DFT results

VSn₂ (space group P6₄22, hexagonal), [0001] axis strained uniaxially by +3.6%
functional: PBEsol
DOS within ~0.2 eV of EF: 0.662 states/eV per atom
near-EF spin polarization: 24.74 %
max. atomic spin moment ms: 0.707 μ_B
elastic strain energy: 12.78 meV/atom
uniaxial normal stress (compression negative): 6.043 GPa

TaW3Ag (space group Cm), +2% uniaxial strain along [001]
functional: r2SCAN
remark: doubtful: the average over energy may be far from the value at the Fermi level itself, and can even change the other way
DOS within ~0.2 eV of EF: 0.621 states/eV per atom

ScHg2Se3F (space group P-6m2)
functional: PBE
DOS within ~0.2 eV of EF: 0.107 states/eV per atom

Ba2RuTaO6 (space group P4/mmm), +3.6% biaxial strain in the (001) plane
functional: LDA
DOS within ~0.2 eV of EF: 0.357 states/eV per atom
near-EF spin polarization: -27.54 %
max. atomic spin moment ms: 0.811 μ_B

Ag (space group Im3̄m, cubic)
functional: LDA
DOS within ~0.2 eV of EF: 0.290 states/eV per atom
mean magnitude of the group velocity on the Fermi surface: 13.60 10⁵ m/s

TaMn₃Zn₄ (space group Cmmm, orthorhombic)
functional: PBEsol
DOS within ~0.2 eV of EF: 0.642 states/eV per atom
near-EF spin polarization: -14.45 %
max. atomic spin moment ms: 2.865 μ_B

LaFe₃Si₂ (space group P6/mmm, hexagonal)
functional: PBEsol
remark: doubtful
DOS within ~0.2 eV of EF: 1.075 states/eV per atom

PtNi₃Si₄ (space group Pm, monoclinic), constrained to the PtNi₃Ge₄ lattice
functional: r2SCAN
DOS within ~0.2 eV of EF: 0.292 states/eV per atom

TaNb₂P₃ (space group P6̄m2, hexagonal)
functional: PBE
DOS within ~0.2 eV of EF: 0.203 states/eV per atom

Nb₂WMo (space group Cmm2, orthorhombic), uniaxial ε_[100] = +1.6%, ε⊥ = 0
functional: PBE
DOS within ~0.2 eV of EF: 0.668 states/eV per atom
mean magnitude of the group velocity on the Fermi surface: 5.932 10⁵ m/s
elastic strain energy: 4.256 meV/atom
uniaxial normal stress (compression negative): 5.699 GPa

Ni4In3Al3 (space group P2/m), -1.2% uniaxial strain along [100]
functional: PW91
DOS within ~0.2 eV of EF: 0.316 states/eV per atom

MoC (space group P6₃mc, hexagonal)
functional: PBEsol
DOS within ~0.2 eV of EF: 0.423 states/eV per atom

In₂P₃ (space group C2/m, monoclinic)
functional: PBE
DOS within ~0.2 eV of EF: 0.257 states/eV per atom

face-centered cubic Cu
functional: LDA
DOS within ~0.2 eV of EF: 0.304 states/eV per atom
mean magnitude of the group velocity on the Fermi surface: 10.87 10⁵ m/s

RbScRu2O6 (space group P4/mmm)
functional: optB86b-vdW
DOS within ~0.2 eV of EF: 0.596 states/eV per atom

CoGe₂TeO₆ (space group Fm3̄m, cubic)
functional: PBEsol
DOS within ~0.2 eV of EF: 0.629 states/eV per atom
near-EF spin polarization: -96.24 %
max. atomic spin moment ms: 2.496 μ_B